Calculated properties

Pt1 S4 V1 (#10) / DFT-PBE (remark: doubtful: it includes the strain energy of another functional's geometry) / formation energy: -0.5 eV/atom
ordered Si₀.₅Ge₂.₅N₄ (#6) / PET-MAD-S 1.6 (machine-learned potential) / formation energy: -0.4 eV/atom